With PBEsol on HSE06 geometries, we obtain for a Li–vacancy defect pair (Li_Ga–V_N) in wurtzite gallium(III) nitride (#186) (charge 0, spin 1/2, about Cs symmetry, nucleus: Ga with 3 N at 1.89 to 1.90 Å, 3.47 Å from the atom with the most spin) (remark: this charge is never the stable one) a ⁶⁹Ga quadrupolar coupling constant C_Q of 81.4 MHz and a N↑ − N↓ in the atom's Voronoi cell of 0.144 electrons. With hybrid DFT (HSE06), we obtain for an Os dopant on a Ga site in beta-gallia (charge +2, spin 3/2, on the Ga site with 6 O at a mean 2.00 Å, about Cs symmetry, nucleus: Ga with 6 O at 1.90 to 2.19 Å, 3.17 Å from the atom with the most spin, mean of 2 alike) a ⁶⁹Ga quadrupolar coupling constant C_Q of 13.6 MHz, a η_Q of 0.75, a N↑ − N↓ in the atom's Voronoi cell of 0.007 electrons, a net s-electron spin within the atom's projector augmented-wave sphere of 0.003 electrons, a l = 1 component of the spin population in the atom's PAW sphere of 0.004 electrons and an atomic d spin population ρ_d (PAW sphere) of 0.001 electrons.